Computed values

Within DD-RSH-CAM, an interstitial H atom (Hᵢ) in AcBi₃S₆ (P2₁/m, #11) is found to have a trap level E_t − E_v (-1/+1) of 1.73 eV and a trap depth E_c − E_t (-1/+1) of 0.37 eV.
Within r²SCAN, a zircon-type O₄ScV(101) slab (I4₁/amd, #141) (Sc-terminated, with 2 O beneath, from the bulk band edges) is found to have an E_vac − E_VBM of 6.89 eV.
a CCrMoSi₂Y₂(100) slab (Cm, #8) (Si-terminated, with Cr beneath and, on the other side, Y-terminated, with C beneath) was studied in r²SCAN, where its γ_avg equals 1.98 J m⁻² and its azimuthally averaged mean surface stress (tensile > 0) equals 0.5 N/m.
Within HSE06, Al on the Zr site paired with Cl on the O site (AlZr–ClO) in m-O₂Zr is found to have a trap level E_t − E_v (-1/0) of 5.08 eV and a trap depth E_c − E_t (-1/0) of 0.13 eV.
an Al₂CV₃(111) slab (P4₁32, #213) (terminated by 3 V, with 3 Al beneath) was studied in r²SCAN, where its vacuum work function equals 4.14 eV.
Within r2SCAN+rVV10, a randomly mixed alloy of MoSeTe (P6₃/mmc, #194) is found to have an avg. NN spacing (Mo–Se) of 2.54 Å and an avg. NN spacing (Mo–Te) of 2.71 Å.
Within r2SCAN with HSE06 band edges, an O vacancy (VO) in MgO₈Zn₇ (Cm, #8) (Wyckoff site 2a, x = 0.28, y = 0, z = 0.67) (remark: further charges may be stable) is found to have an E_ZPL (electron capture, initial charge +1) of 1.42 eV, a structural relaxation energy after a defect of charge +1 captures an electron of 1.05 eV, an average phonon energy ⟨ħω⟩ for electron trapping at a defect of charge +1 of 27 meV, a lower-bound Huang-Rhys factor for capture of an electron by the defect with charge +1 of 39.1 and a classical barrier for nonradiative electron capture in the +1 charge state of 0.03 eV.
Within r²SCAN, a D019 MoRh₃(0001) slab (MoRh₃-terminated, with MoRh₃ beneath) is found to have a shift of the outer Mo atoms toward the vacuum, relative to the slab midplane of -0.13 Å and a shift of the outer Rh atoms toward the vacuum, relative to the slab midplane of -0.03 Å.